Within harmonic transition-state theory on r2SCAN+rVV10//rev-vdW-DF2, the reaction SiFI2* → SiI2* + F* on Co/Si-terminated CoSi2(110) (remark: the same calculation in rev-vdW-DF2 missed its lab check on barriers) is found to have a log10 of the forward rate constant in s⁻¹ (200 °C) of 3.3, a log10 of the forward rate constant in s⁻¹ (300 °C) of 4.9 and a log10 of the forward rate constant in s⁻¹ (400 °C) of 6.0.

the reaction Al(CH3)2(Cp)* → Al(CH3)2* + (Cp)* on Al/Ru-terminated RuAl(110) was studied in harmonic transition-state theory on optB88-vdW//rev-vdW-DF2 (remark: the same calculation in rev-vdW-DF2 missed its lab check on barriers; an adsorbate's ring lies on the surface, and has nearly left its metal; further bonds break past the saddle), where its log10 of the forward rate constant in s⁻¹ (200 °C) equals 9.6, its log10 of the forward rate constant in s⁻¹ (300 °C) equals 10.4 and its log10 of the forward rate constant in s⁻¹ (400 °C) equals 11.0.

the reaction (EtCp)* + O* → cyclo[C(CH2CH2)CHCHCHCH]* + OH* on Ir(100) was studied in harmonic transition-state theory on RPBE//rev-vdW-DF2, where its log10 of the forward rate constant in s⁻¹ (200 °C, per site at unit coverages) equals -0.7, its log10 of the forward rate constant in s⁻¹ (300 °C, per site at unit coverages) equals 1.5, its log10 of the forward rate constant in s⁻¹ (400 °C, per site at unit coverages) equals 3.0 and its log10 of the backward rate constant in s⁻¹ (300 °C, per site at unit coverages) equals 1.1.

HCN* → CN* + H* on the Al-terminated NiAl(100) surface was studied in harmonic transition-state theory on r2SCAN+rVV10//rev-vdW-DF2 (remark: the same calculation in rev-vdW-DF2 missed its lab check on barriers), where its log10 of the forward rate constant in s⁻¹ (200 °C) equals 2.8, its log10 of the forward rate constant in s⁻¹ (300 °C) equals 4.8, its log10 of the forward rate constant in s⁻¹ (400 °C) equals 6.1, its log10 of the backward rate constant in s⁻¹ (300 °C, per site at unit coverages) equals 4.8 and its log10 of the reaction probability per collision from the gas (300 °C) equals 0.0.

Within harmonic transition-state theory on rev-vdW-DF2, the reaction MoO2F2* + Al* → MoO2F* + AlF* on Mo(110) precovered with 14.3 Al per nm² (1.12 nm² cell) (remark: this method missed its lab check on clean surfaces' barriers; an adsorbed state may be short-lived; it may split as it lands; the path may rise further; only an estimate, as no saddle converged; may be too fast, as any rise to the separated fragments isn't counted; further bonds break past the saddle) is found to have a log10 of the forward rate constant in s⁻¹ (200 °C, per site at unit coverages) of 5.7, a log10 of the forward rate constant in s⁻¹ (300 °C, per site at unit coverages) of 7.1 and a log10 of the forward rate constant in s⁻¹ (400 °C, per site at unit coverages) of 8.1.

the reaction acac* → CH3CCHC(CH3)O* + O* on Al/Cu-terminated η2-CuAl(001) (axes b < c < a) (acac: acetylacetonate) was studied in harmonic transition-state theory on optB88-vdW//rev-vdW-DF2 (remark: the same calculation in rev-vdW-DF2 missed its lab check on barriers), where its log10 of the forward rate constant in s⁻¹ (200 °C) equals 10.4, its log10 of the forward rate constant in s⁻¹ (300 °C) equals 10.6, its log10 of the forward rate constant in s⁻¹ (400 °C) equals 10.7 and its log10 of the backward rate constant in s⁻¹ (300 °C, per site at unit coverages) equals 5.6.

Within harmonic transition-state theory on r2SCAN+rVV10//rev-vdW-DF2, the reaction H2O* → OH* + H* on Rh(211) precovered with 1.7 (EtCp) per nm² (1.78 nm² cell) (remark: the same calculation in rev-vdW-DF2 missed its lab check on clean surfaces' barriers; the slab's lower magnetic state isn't used) is found to have a log10 of the forward rate constant in s⁻¹ (200 °C) of 6.9, a log10 of the forward rate constant in s⁻¹ (300 °C) of 7.9, a log10 of the forward rate constant in s⁻¹ (400 °C) of 8.6 and a log10 of the backward rate constant in s⁻¹ (300 °C, per site at unit coverages) of 2.8.

the decomposition of surface-bound CH2CCHC to surface-bound CH2C and CHC on aluminum-terminated Ni2Al3(10-11) was studied in harmonic transition-state theory on rev-vdW-DF2 (remark: this method missed its lab check on barriers), where its log10 of the forward rate constant in s⁻¹ (200 °C) equals -3.7, its log10 of the forward rate constant in s⁻¹ (300 °C) equals -0.7, its log10 of the forward rate constant in s⁻¹ (400 °C) equals 1.4 and its log10 of the backward rate constant in s⁻¹ (300 °C, per site at unit coverages) equals 0.0.

Within harmonic transition-state theory on rev-vdW-DF2, cyclo[CH(SiH)CHCHCHCH](ads) → Cp(ads) + SiH(ads) on C54-TiSi2(131) with Si/Ti termination (a < b < c setting) (remark: this method missed its lab check on barriers) is found to have a log10 of the forward rate constant in s⁻¹ (200 °C) of 10.9, a log10 of the forward rate constant in s⁻¹ (300 °C) of 11.1, a log10 of the forward rate constant in s⁻¹ (400 °C) of 11.2 and a log10 of the backward rate constant in s⁻¹ (300 °C, per site at unit coverages) of 2.0.

SiH2I2* → SiHI2* + H* on Cl-precovered Co/Si-terminated CoSi(100) (8.5 Cl/nm²) (cell cross-section 1.17 nm^2) was studied in harmonic transition-state theory on optB88-vdW//rev-vdW-DF2 (remark: the same calculation in rev-vdW-DF2 missed its lab check on clean surfaces' barriers; the surface itself rearranges; it may split as it lands; the layer rearranges into a higher form than its reference, and a lower one may exist), where its log10 of the forward rate constant in s⁻¹ (200 °C) equals -10.5, its log10 of the forward rate constant in s⁻¹ (300 °C) equals -6.5 and its log10 of the forward rate constant in s⁻¹ (400 °C) equals -3.7.

the reaction CH3CH2I* → C2H5* + I* on Ru(0001) precovered with 0.6 cymene per nm² (1.59 nm² cell, cymene: p-cymene) was studied in harmonic transition-state theory on RPBE//rev-vdW-DF2, where its log10 of the forward rate constant in s⁻¹ (200 °C) equals 7.0, its log10 of the forward rate constant in s⁻¹ (300 °C) equals 8.0, its log10 of the forward rate constant in s⁻¹ (400 °C) equals 8.7 and its log10 of the backward rate constant in s⁻¹ (300 °C, per site at unit coverages) equals -2.9.

the rearrangement of Hf(NH3)F4* into Hf(NH2)(HF)F3* on the Hf/N termination of HfN(100) was studied in harmonic transition-state theory on rev-vdW-DF2 (remark: this method missed its lab check on barriers), where its log10 of the forward rate constant in s⁻¹ (200 °C) equals -3.1, its log10 of the forward rate constant in s⁻¹ (300 °C) equals -0.4, its log10 of the forward rate constant in s⁻¹ (400 °C) equals 1.5 and its log10 of the backward rate constant in s⁻¹ (300 °C) equals 12.1.

the reaction Sc(Me-amd)Cp2* + H* → Sc(Me-amd)(Cp)* + CpH* on Al/Sc-terminated Al3Sc(111) precovered with 6.9 H per nm² (2.03 nm² cell, Me-amd: N,N'-dimethylacetamidinate) was studied in harmonic transition-state theory on rev-vdW-DF2 (remark: this method missed its lab check on clean surfaces' barriers; the layer rearranges into a higher form than its reference, and a lower one may exist; the search may have missed a lower arrangement of the layer; the barrier may be too low, as DFT didn't follow the whole path; DFT didn't follow the whole path; the saddle is mainly another motion than the bond's breaking; may be too fast, as any rise to the separated fragments isn't counted), where its log10 of the forward rate constant in s⁻¹ (200 °C, per site at unit coverages) equals -4.2, its log10 of the forward rate constant in s⁻¹ (300 °C, per site at unit coverages) equals -1.2 and its log10 of the forward rate constant in s⁻¹ (400 °C, per site at unit coverages) equals 0.9.

the reaction SiH2I2* → SiH2I* + I* on Si-terminated tetragonal MoSi2(112) precovered with 3.6 (Cp) per nm² (cell cross-section 1.65 nm^2) was studied in harmonic transition-state theory on rev-vdW-DF2 (remark: this method missed its lab check on clean surfaces' barriers; the layer rearranges into a higher form than its reference, and a lower one may exist; the search may have missed a lower arrangement of the layer), where its log10 of the forward rate constant in s⁻¹ (200 °C) equals 0.9, its log10 of the forward rate constant in s⁻¹ (300 °C) equals 2.9, its log10 of the forward rate constant in s⁻¹ (400 °C) equals 4.3, its log10 of the backward rate constant in s⁻¹ (300 °C, per site at unit coverages) equals 4.3 and its log10 of the reaction probability per collision from the gas (300 °C, if the layer doesn't block it) equals -10.7.

the reaction TiCpCl* → TiCl* + (Cp)* on Si/Ti-terminated Ti5Si3(0001) was studied in harmonic transition-state theory on RPBE//rev-vdW-DF2 (remark: the program warned about an electronic state; the saddle has no imaginary mode on a rigid slab), where its log10 of the forward rate constant in s⁻¹ (200 °C) equals 4.1, its log10 of the forward rate constant in s⁻¹ (300 °C) equals 5.7, its log10 of the forward rate constant in s⁻¹ (400 °C) equals 6.8 and its log10 of the backward rate constant in s⁻¹ (300 °C, per site at unit coverages) equals 7.3.

Within harmonic transition-state theory on r2SCAN+rVV10//rev-vdW-DF2, the reaction Cu(P(CH3)3)(Cp)* → Cu(Cp)* + P(CH3)3* on Al-terminated θ-CuAl2(001) precovered with 2.7 CH3CH(CH2)CH3 per nm² (cell cross-section 1.83 nm^2) (remark: the same calculation in rev-vdW-DF2 missed its lab check on clean surfaces' barriers; the surface itself rearranges; a bond is so stretched that an adsorbate may be little more than its pieces; the layer rearranges into a higher form than its reference, and a lower one may exist; the search may have missed a lower arrangement of the layer; may be too fast, as any rise to the separated fragments isn't counted) is found to have a log10 of the forward rate constant in s⁻¹ (200 °C) of 8.1, a log10 of the forward rate constant in s⁻¹ (300 °C) of 8.9 and a log10 of the forward rate constant in s⁻¹ (400 °C) of 9.5.